We ran r2SCAN+rVV10 on ZrNI in P21/c and found that its formation energy from the elements is -1.67 eV atom⁻¹.